Computed values

* (111) face of rhodium with one ruthenium atom incorporated substitutionally in its first atomic layer: RPBE on rescaled rev-vdW-DF2 geometries (remark: the same calculation in rev-vdW-DF2 missed its lab check on pure metals) substitution energy E<sub>sub</sub> (Ru on the Rh site, elemental solid reference states) 0.31 eV, solute segregation energy (zero at the corresponding site 4.3 Å deep, negative where this site is more stable) 0.28 eV
* B substituting for one Ir atom 0.7 Å beneath the stepped Ir(211) surface, optimized geometry has B off its nominal site: rev-vdW-DF2 (remark: this method missed its lab check on pure metals) substitution energy of B for Ir (B referenced to gas-phase BH<sub>3</sub> minus 3/2 H<sub>2</sub>, Ir to solid Ir) -0.39 eV, solute segregation energy (zero at the corresponding site 4.6 Å deep, negative where this site is more stable) -1.03 eV
* Zr_Ru in Ru(0001) (site depth 2.1 Å): rev-vdW-DF2 (remark: this method missed its lab check on pure metals) substitution energy E<sub>sub</sub> (Zr on the Ru site, elemental solid reference states) -0.69 eV, solute segregation energy (zero at the corresponding site 4.2 Å deep, negative where this site is more stable) -0.45 eV
* Si-terminated (021) surface of C49-TiSi<sub>2</sub> containing one Br-on-Ti point defect at a depth of 4.2 Å, axes a < c < b, Br relaxes off the site: rev-vdW-DF2 (remark: this method missed its lab check on pure metals; the real surface would probably be partly covered by its own adatoms) energy to replace one titanium atom with bromine, referred to gaseous HBr less half a molecule of H<sub>2</sub> and to solid titanium 6.53 eV
* substitutional W at the Si site 5.0 Å below the Ni/Si-terminated NiSi(010) surface, lattice parameters b < a < c: BEEF-vdW on rescaled rev-vdW-DF2 geometries (remark: the same calculation in rev-vdW-DF2 missed its lab check on pure metals) substitution energy E<sub>sub</sub> (W on the Si site, elemental solid reference states) 3.15 eV
* Pd in place of one Mo atom 3.1 Å below the Si-terminated tetragonal MoSi2(112) surface: rev-vdW-DF2 (remark: this method missed its lab check on pure metals) substitution energy E<sub>sub</sub> (Pd on the Mo site, elemental solid reference states) 1.15 eV, solute segregation energy (zero at the corresponding site 5.0 Å deep, negative where this site is more stable) -0.49 eV
* one copper atom incorporated on the tantalum sublattice of TaSi<sub>2</sub> at 0.8 Å below the silicon-terminated (10-12) face: r2SCAN+rVV10 on rescaled rev-vdW-DF2 geometries (remark: the same calculation in rev-vdW-DF2 missed its lab check on pure metals) substitution energy E<sub>sub</sub> (Cu on the Ta site, elemental solid reference states) 1.79 eV, solute segregation energy (zero at the corresponding site 4.2 Å deep, negative where this site is more stable) -1.87 eV
* one arsenic atom incorporated on the nickel sublattice of NiSi<sub>2</sub> at 3.8 Å below the silicon-terminated (111) face: RPBE on rescaled rev-vdW-DF2 geometries (remark: the same calculation in rev-vdW-DF2 missed its lab check on pure metals) As-for-Ni substitutional energy with μ(As) = E(AsH<sub>3</sub>, gas) − (3/2)E(H<sub>2</sub>, gas) and μ(Ni) = E(FM bulk Ni) per atom 3.62 eV
* Br in place of one Ru atom 4.3 Å below the Al-terminated RuAl(100) surface: BEEF-vdW on rescaled rev-vdW-DF2 geometries (remark: the same calculation in rev-vdW-DF2 missed its lab check on pure metals) energy to replace one ruthenium atom with bromine, referred to gaseous HBr less half a molecule of H<sub>2</sub> and to solid ruthenium 3.85 eV
* Ga_Mo in Mo(111) (site depth 0.7 Å): r2SCAN+rVV10 on rescaled rev-vdW-DF2 geometries (remark: the same calculation in rev-vdW-DF2 missed its lab check on pure metals) substitution energy of Ga for Mo (Ga referenced to gas-phase GaH<sub>3</sub> minus 3/2 H<sub>2</sub>, Mo to solid Mo) -2.45 eV, solute segregation energy (zero at the corresponding site 5.2 Å deep, negative where this site is more stable) -1.19 eV
* Mo_Cu in Cu(110) (site depth 3.7 Å): rev-vdW-DF2 (remark: this method missed its lab check on pure metals) substitution energy E<sub>sub</sub> (Mo on the Cu site, elemental solid reference states) 1.73 eV
* Ag in place of one Si atom in the top plane of the Co/Si-terminated CoSi(100) surface: BEEF-vdW on rescaled rev-vdW-DF2 geometries (remark: the same calculation in rev-vdW-DF2 missed its lab check on pure metals; the clean slab may be magnetic) substitution energy E<sub>sub</sub> (Ag on the Si site, elemental solid reference states) 1.74 eV